| formula | system | method | remark | a_iso(¹⁴N) [MHz] | axial part b of the ¹⁴N hyperfine interaction (A∥ = a_iso + 2b) [MHz] |
|---|---|---|---|---|---|
| β-Si₃N₄ | C_Si defect, charge -1, spin 1/2, about C1 symmetry, nucleus: N with 2 Si at 1.62 to 1.63 Å, 2.43 Å from the atom with the most spin | r2SCAN on HSE06 geometries | this charge is never the stable one; in a test radical the isotropic part was over 25% off the all-electron value | 22.1 | 1.76 |